First-principles data

Task: estimate the LDA result for the (001) surface of GeSiO4 [P21/c] (9.3 Å film).
Answer: surface energy 2.20 J/m²

Task: estimate the PBEsol result for the (110) surface of MgMnN2 [I-42d] (8.0 Å film) (remark: doubtful).
Answer: surface energy 1.45 J/m²